Calculated properties

Br8Ga2Hg (C2/m, monoclinic) / r2SCAN+rVV10 / conduction-band effective mass 0.85 m₀